Computed values

Compound & Space group & Theory & net spin moment [Bohr magnetons per atom] \\
\hline
Cs2MgU3O12 & R-3m & r2SCAN meta-GGA & 0.07 \\
Ba3Al2MoO8 & P-3m1 & r²SCAN+U & 0.00 \\
NaPtF$_{6}$ & R$\bar{3}$, No. 148 & r2SCAN meta-GGA & 0.12 \\
K$_{4}$FeSe$_{4}$ & P4$_{2}$/nmc, No. 137 & r²SCAN+rVV10 & 0.44 \\
Zr$_{6}$CoZn$_{5}$ & Immm, No. 71 & r2SCAN meta-GGA & 0.00 \\
Rb$_{2}$LiNpCl$_{6}$ & Fm$\bar{3}$m, No. 225 & r²SCAN+rVV10 & 0.40 \\
MnScInSe$_{3}$ & P2$_{1}$/m, No. 11 & r²SCAN+rVV10 & 0.00 \\
K2CuPdF6 & I4/mmm & r²SCAN+U & 0.00 \\
Ba$_{6}$PtAg & P$\bar{3}$1c, No. 163 & r2SCAN meta-GGA & 0.06 \\
ScMn$_{2}$Co$_{9}$ & R$\bar{3}$m, No. 166 & r2SCAN meta-GGA & 1.91 \\
IrPdPt$_{6}$ & P4/mmm, No. 123 & r2SCAN meta-GGA & 0.29 \\
Mn$_{2}$TaSi & Fm$\bar{3}$m, No. 225 & r2SCAN meta-GGA & 0.25 \\
TaFeCoNi & Pmmm & r2SCAN meta-GGA & 0.47 \\
NiPt3Cu4 & Immm & r2SCAN meta-GGA & 0.00 \\
BaCoTe2O8 & C2/m & r²SCAN+U & 0.00 \\
CdNiCl$_{5}$ & C2/c, No. 15 & r²SCAN+U & 0.00 \\
K$_{2}$NaUBr$_{8}$ & P2/m, No. 10 & r²SCAN+U & 0.08 \\
Ti2Co2Ag & P4/mbm & r2SCAN meta-GGA & 0.00 \\
V$_{5}$Ir$_{4}$Pd & P4/mmm, No. 123 & r2SCAN meta-GGA & 0.00 \\
Y3ScO & Pm-3m & r2SCAN meta-GGA & 0.00 \\
VRu & P2/m, No. 10 & r2SCAN meta-GGA & 0.00 \\
TiW$_{3}$Fe$_{8}$ & P3m1, No. 156 & r2SCAN meta-GGA & 1.63 \\
V$_{3}$CrPd$_{12}$ & P4/mmm, No. 123 & r2SCAN meta-GGA & 0.00 \\
Ba$_{8}$PdZn$_{2}$ & C2/m, No. 12 & r2SCAN meta-GGA & 0.00 \\